DFT results

Formula & Symmetry & System & Functional & Remark & Result & experimental value \\
\hline
FeCoPdNi & P4mm & (110) surface, 5.4 Å film & PET-OMat-S (machine-learned potential) & - & surface energy 2.02 J/m2 & - \\
FeMoCo16 & C2/m & - & PBEsol & - & density of electronic states g(E) within roughly 0.4 eV on either side of the Fermi level 1.246 states/eV per atom; spin polarization ratio near the Fermi energy -43.39 %; maximum phonon frequency at Γ (simulation cell) 284.4 cm-1; largest on-site spin moment 2.580 Bohr magnetons; excess enthalpy over a mechanical mixture of I4/mmm FeCo$_{8}$ and I4/mmm MoCo$_{8}$ 10.71 meV/atom & - \\
Ti$_{9}$In$_{3}$O$_{2}$ & P$\bar{3}$m1, No. 164 & - & r2SCAN & - & unit-cell edge length a 5.883 Å; unit-cell edge length c 7.257 Å & - \\
MgZrTa$_{2}$O$_{8}$ & P2, No. 3 & neutral hydrogen interstitial defect, supercell size: 24 atoms, reference: pure elements & r2SCAN & - & energy of formation 1.97 eV & - \\
MgPtIn$_{4}$ (100) & I4/mcm, No. 140 & 3.4 Å thin film & PBEsol & doubtful & density of electronic states g(E) within roughly 0.2 eV on either side of the Fermi level 0.464 states/eV per atom & - \\
KIBr$_{2}$ & R$\bar{3}$m, No. 166 & neutral iodine-on-bromine antisite, supercell size: 28 atoms, reference: pure elements & HSE06 & doubtful: it includes the strain energy of another functional's geometry & energy of formation 0.35 eV & - \\
Zr2MnCu & P4/mmm & - & TASK & - & density of electronic states g(E) within roughly 0.2 eV on either side of the Fermi level 0.780 states/eV per atom; Fermi velocity averaged over the Fermi surface 4.019 10⁵ m/s & - \\
Fr$_{5}$AuBr$_{4}$ & I4/mmm, No. 139 & - & PET-MAD-S 1.6 (machine-learned potential) & without LO-TO splitting & top zone-centre optical mode 62 cm-1 & - \\
CaTlTeI & R3m, No. 160 & neutral interstitial iodine, supercell size: 28 atoms & v2-sregTM & doubtful & total magnetic moment per cell 0.221 Bohr magnetons; largest on-site spin moment 0.050 Bohr magnetons & - \\
Ca$_{2}$Au$_{4}$AgAl$_{3}$ & P$\bar{4}$m2, No. 115 & neutral gold vacancy defect (site 1 of 3), supercell size: 30 atoms & PBEsol & - & density of electronic states g(E) within roughly 0.4 eV on either side of the Fermi level 0.418 states/eV per atom & - \\
Ti2Ni9Sb & P4/mmm & - & r2SCAN & - & density of electronic states g(E) within roughly 0.4 eV on either side of the Fermi level 0.472 states/eV per atom & - \\
IrNi$_{3}$B$_{2}$ & - & (100)-cut slab, parent-cubic {111} orientation, thickness of about 11 Å, with replacement of the outermost iridium by rhodium & HSE06 & - & work function φ 5.03 eV & - \\
Sr4Au3Bi & I4/mmm & neutral Bi-on-Sr antisite, 32-atom cell, from the pure elements & PBEsol & doubtful & energy of formation 1.11 eV & - \\
ZrTi$_{2}$MoN$_{2}$ & P2/m, No. 10 & neutral hydrogen interstitial defect, supercell size: 24 atoms & r2SCAN & - & density of electronic states g(E) within roughly 0.4 eV on either side of the Fermi level 0.431 states/eV per atom & - \\
RbSnBi & P6$_{3}$mc, No. 186 & neutral tin vacancy defect, supercell size: 24 atoms & HSE06 & - & theoretical energy separation between the highest filled and lowest empty states 0.000 eV & - \\
Pt$_{5}$PbP & P4/mmm, No. 123 & - & LDA & - & theoretical electronic band gap 0.00 eV & - \\
Cs2SrZn2S4 & C2/m & (010) surface, 6.1 Å film & PBEsol & - & ionization potential 3.53 eV & - \\
Ca$_{6}$AuSb$_{2}$ & - & (10$\bar{1}$0)-cut slab, around 14 Å in thickness, indices relative to the ordered structure's axes, outermost Ca exchanged for Sr & r2SCAN & - & work function φ 2.31 eV & - \\
rhombohedral InSe & - & two-dimensional (2D) nanosheet, 3-layer slab & rVV10 & - & theoretical lowest direct bandgap 0.546 eV & bulk InSe (rhombohedral, R3m): smallest direct gap = 1.35 eV \\
La$_{3}$FeAu (010) & C2/m, No. 12 & 7.7 Å thin film & r2SCAN & - & average distance from each atom to its closest neighbor 2.671 Å; vertical distance between the film's topmost and bottommost nuclei 7.557 Å; shortest nearest-neighbor distance 2.224 Å & - \\
MgWRh2 & P4/mmm & (110) surface, 4.0 Å film & r2SCAN+SOC & - & density of electronic states g(E) within roughly 0.2 eV on either side of the Fermi level 0.792 states/eV per atom & - \\
LaAg$_{2}$Al$_{3}$ & P6/mmm, No. 191 & hafnium atom occupying a lanthanum lattice site, substituted fraction x = 1/9 & PET-OMAD-S (machine-learned potential) & - & substitution energy E$_{sub}$ 1.79 eV & - \\
Mn$_{4}$FeAl$_{5}$ & P4/mmm, No. 123 & - & PBEsol+DMFT & - & theoretical electronic band gap 0.00 eV & - \\
MgZrRhZn & F$\bar{4}$3m, No. 216 & tin atom occupying a magnesium lattice site, substituted fraction x = 1/8 & HSE06 & doubtful: it includes the strain energy of another functional's geometry & substitution energy E$_{sub}$ -0.62 eV & - \\
Cd2GeSiP4 & I-4 & Se substituting for P, 1 in 20 & SOGGA & doubtful: it includes the strain energy of another functional's geometry & substitution energy E$_{sub}$ 0.42 eV & - \\
Fe$_{11}$Si$_{5}$ & Pm$\bar{3}$m, No. 221 & antimony atom occupying a silicon lattice site (site 2 of 3), substituted fraction x = 1/10 & PBEsol & - & unit-cell edge length a 5.551 Å; ⟨d$_{NN}$⟩ (dopant site, 8-fold coordination) 2.501 Å; change in cell volume per atom 2.688 % & - \\
Au$_{2}$Ag$_{12}$In$_{5}$ & C2/m, No. 12 & - & optPBE-vdW & doubtful: it includes the strain energy of another functional's geometry & formation energy per atom 0.04 eV atom⁻¹ & - \\
KFeAlH$_{6}$ & C2, No. 5 & - & mBJ & - & theoretical electronic band gap 3.11 eV & - \\
LaZrCu & Cmcm & (001) surface, 7.4 Å film & HSE06 & - & work function φ 3.45 eV & - \\
ScNbO$_{4}$ (110) & C2/c, No. 15 & 9.0 Å thin film & LDA & - & ionization potential 6.32 eV & - \\
CuAl2-type Cr$_{2}$B (101) & - & 11.4 Å thin film & HSE06 & - & theoretical electronic band gap 0.00 eV & bulk Cr2B (tetragonal, I4/mcm): band gap = 0 eV (metallic, no gap) \\
Mg$_{2}$CdZnTe$_{4}$ & I$\bar{4}$2m, No. 121 & - & HSE06 & - & theoretical largest spacing between adjacent energy levels near the Fermi level 2.388 eV; theoretical energy separation between the highest filled and lowest empty states 2.388 eV & - \\